{"formula": "N dangling bond (backed by three Ga) with added H near the interface of SiO2 on the polar faces of GaN", "case": "depth 1.0 Å in the GaN, N-polar (000-1) face against SiO2, interface 2", "xc": "r²SCAN", "remark": "one site in one model; a lower structure may be missing; not checked against measurements", "binding energy (positive if bound) relative to interstitial H 4.8 Å into the GaN (Fermi level at the VBM of GaN) [eV]": 2.41, "binding energy (positive if bound) relative to interstitial H 4.8 Å into the GaN (Fermi level at mid-gap of GaN) [eV]": 3.58, "binding energy (positive if bound) relative to interstitial H 4.8 Å into the GaN (Fermi level at the CBM of GaN) [eV]": 3.30}
{"formula": "polar orthorhombic (Pca21) HfO2 with Zr on 50% of the cation sites", "case": "unstressed, disorder represented by a single Hf16Zr16O64 quasirandom cell", "xc": "HSE", "remark": "not checked against measurements", "average high-frequency dielectric constant ε∞": 4.56}
{"formula": "β-Si3N4", "case": "point defect As_N, on N bonded to 3 Si at 1.74 Å on average, magnetization 1 μB per cell at charge +1 and 0 μB per cell at charge 0, not the lowest-energy form at charge +1", "xc": "r²SCAN", "remark": "one charge is never the lowest (negative U)", "ΔQ (+1/0) [amu^½ Å]": 2.75, "peak atomic displacement for the +1/0 charge-state pair [Å]": 0.41}
{"formula": "(111)-oriented CoSi2 with a bare surface ending in the atomic planes Si, Co, Si", "case": "N atom (in N2; bonded to N, and to Co of the surface) of reacted N2O (split into N2 (on Co) and O (on Si)), coverage 0.91 × 10¹⁴ cm⁻²", "xc": "r2SCAN+rVV10", "remark": "other products may be lower", "nitrogen–nitrogen bond length [Å]": 1.11, "r(N_ads–Co_surf) [Å]": 1.80, "z coordinate relative to the highest non-hydrogen atom of the slab without adsorbate [Å]": 2.5}
{"formula": "polar orthorhombic ZrO2 (space group 29) with cation-site Mg at 3.12% and compensating O vacancies on 1.56% of the O sublattice", "case": "(001) film, εxx = εyy = 0%, single SQS cell (Zr31MgO63)", "xc": "r2SCAN+rVV10", "density [g/cm³]": 5.911, "effective polar-mode frequency [cm⁻¹]": 303}
{"formula": "Σ5 (210)[001] symmetric tilt grain boundary in rock-salt TiN", "xc": "r²SCAN", "site-to-nucleus distance of the largest interstitial site [Å]": 2.38}
{"formula": "reduced-density amorphous InGaZnO4 (ρ = 5.53 g cm⁻³)", "case": "Zn atom (bonded to 4 O; 3.36 Å from the defect) at an O vacancy holding one H (charge -1; as H on metal; the missing O was bonded to 1 Ga and 2 Zn; nearest metals Ga at 1.6 Å, Zn at 2.4 Å, Zn at 2.8 Å, Zn at 3.3 Å and Ga at 3.3 Å)", "xc": "LAK on r2SCAN geometries", "remark": "such values missed their lab check; a learned potential made the glass; metals trap two of the electrons, and in HSE06 such forms are almost never as stable as charge +1", "C_Q (e²qQ/h) of ⁶⁷Zn [MHz]": -27.7}
{"formula": "Chevrel-phase Mo3Te4", "case": "r2SCAN-optimized geometry", "xc": "LAK", "ballistic conductance per unit area across the (0001) plane [×10¹⁵ S/m²]": 0.0507, "ballistic conductance per unit area across the (10-10) plane [×10¹⁵ S/m²]": 0.0775, "ballistic conductance per unit area across the (11-20) plane [×10¹⁵ S/m²]": 0.0762, "ballistic conductance per unit area across the (10-11) plane [×10¹⁵ S/m²]": 0.0663}
{"formula": "methylated amorphous SiO2 (a model of SiOCH), with 2.8 Si-CH3 and 1.4 OH per nm²", "case": "reaction O-H* + Al(iBu)3 → O-Al(iBu)2* + isobutane (Al(iBu)3 = triisobutylaluminium), 1.45 nm² cell", "xc": "rev-vdW-DF2//r2SCAN+rVV10", "remark": "r2SCAN+rVV10 missed its lab check on barriers; one patch of a glass that a learned potential made; the slab may have a lower form", "ETS relative to the separated reactants [eV]": -0.89}
{"formula": "the reaction Ti(N(CH3)2)3(Cp)* → Ti(CH3NCH2)(N(CH3)2)2(Cp)* + H* on Si-terminated TiSi(210) (axes b < c < a)", "xc": "optB88-vdW//rev-vdW-DF2", "remark": "this method puts whole depositions too far uphill", "reaction energy at infinite separation of the adsorbed species [eV]": 0.30}
{"formula": "zinc blende GeSi", "case": "point defect Er_Si, using elemental reference phases for the atomic chemical potentials", "xc": "HSE", "remark": "not converged with the cell's size; the guest's 4f shell is frozen; not checked against measurements", "defect formation energy of the +1 charge state for EF at the valence band edge [eV]": 1.79, "defect formation energy of the 0 charge state for EF at the valence band edge [eV]": 2.01}
{"formula": "c-In2O3", "case": "nearest-neighbor N_O–V_In pair, C1-symmetric defect with net charge +2", "xc": "r²SCAN", "remark": "the defect has a further local mode, which wasn't calculated", "average N–O bond length over 2 bonds to the defect N [Å]": 1.259, "net μ_spin [μ_B]": 0}